Calculated properties

K2La2SSe3 (space group P3m1) / SevenNet-0+D3(BJ) (machine-learned potential) / shear modulus (Hill average) 18.09 GPa / Young's modulus (Hill average) 46.66 GPa / elastic constant C11 62.94 GPa / elastic constant C12 26.37 GPa / elastic constant C13 24.62 GPa / elastic constant C33 56.76 GPa
Hg2CuTi-type Ti<sub>2</sub>CoAl / PBEsol+DMFT / largest lasting moment of a d shell in the paramagnet 1.150 μB / largest instantaneous moment of a d shell 1.923 μB
AuScTe<sub>2</sub> (space group I-42d, #122) / SOGGA / energy of formation -0.46 eV/atom
Sr<sub>2</sub>Ag<sub>2</sub>PAs (space group P-6m2, #187) / TM / computed smallest direct gap 0.145 eV
LuY<sub>3</sub>Ag<sub>2</sub> (space group P4/mmm, #123) / r²SCAN / density 6.898 g/cm³ / mean distance to the nearest neighbour 3.201 Å / lattice constant a 3.599 Å / lattice constant c 12.22 Å / mean distance from the Lu site to its 12 nearest neighbours 3.554 Å
Ti<sub>3</sub>Mo<sub>2</sub>Co (space group P4/mmm, #123) / EAM (force field) / lowest optical phonon at the zone centre (negative if imaginary) 118.1 cm⁻¹
IrPt<sub>3</sub> (space group Pm-3m, #221), on the lattice of IrRh3 / HSE / computed band gap 0.00 eV
zinc-blende BP (space group F-43m, #216), +3% shear strain between [110] and [001] / AM05 / lowest optical phonon at the zone centre (negative if imaginary) 814.2 cm⁻¹